Computed values

the chalcopyrite zinc tin arsenide(110) surface (film thickness 8.3 Å) was studied in rSCAN, where its ionization potential equals 5.14 eV.

An O dopant on a F site (O_{F}) in lithium fluoride (LiF) (Fm-3m) (1/27 substitution) was studied in r2SCAN, where its net μ_spin per cell equals 1 μB and its maximum local spin moment equals 0.766 μB.

Within PBE, a neutral O vacancy (site 4 of 6) in La3YO6 (P3m1) (30-atom cell) is found to have a mean outward displacement of first-shell atoms from the defect site of 0.101 angstrom and a maximum host-atom displacement Δr_max of 0.113 angstrom.

The (100) surface of KLaTi2O6 (I-42m) (8.2 Å film) was studied in r2SCAN+rVV10, where its calculated band-gap energy equals 2.72 eV.

A nanosheet of 2H-WSSe (2-layer stack) was studied in PBE+D3(BJ) (remark: doubtful), where its ionization potential equals 4.31 eV.

Within PBEsol, TaSiC2 (P63mc) is found to have a lattice constant a of 3.188 angstrom and a c lattice constant of 11.04 angstrom.

A (110) slab of Hg2K (around 9 angstroms thick, outermost mercury swapped out for silver) was studied in PBEsol, where its E_vac − EF equals 3.04 eV.

SnIn3 (Cmmm) was studied in PBE, where its volume per atom equals 27.6 Å^3/atom.

When ZnO (P63mc) is measured, the electron affinity is 4.3 eV (quoted as conduction band energy). the BCT-zinc oxide(100) surface (film thickness 11.0 Å) was studied in r2SCAN, where its electron affinity χ equals 4.34 eV.

the SnZnAsSb(11-20) surface (R3m) (film thickness 4.3 Å) was studied in BLYP, where its calculated Eg (direct) equals 0.962 eV.

A sheet of SnCuO2 (P4mm) (2 layers) was studied in rVV10, where its cleavage energy Ecl equals 0.41 J m⁻².

Within PET-OMat-S+D3(BJ) (machine-learned potential), a neutral Se vacancy defect (Vac_{Se}) (next to 3 Ga) in GaInSSe (P3m1) (32-atom supercell, elemental reference states) is found to have a formation enthalpy of 2.97 eV.

Within RPBE, a sheet of ScSbSeTe2 (remark: doubtful) is found to have an electron affinity χ of 3.26 eV.

Within PBE+U+D3, a (100) slab of lanthanum copper oxyselenide (LaCuOSe) (P4/nmm) (film thickness 8.0 Å) is found to have an ionization potential of 3.70 eV.

Within r2SCAN, SnSi3Ge4 (P-43m) is found to have a volume per atom of 23.1 Å^3/atom.

Within LDA, a sheet of HfSnSe2Te2 (Pm) (1 layer) is found to have an average DOS within approximately ±0.2 eV of the Fermi level of 0.206 states/eV per atom.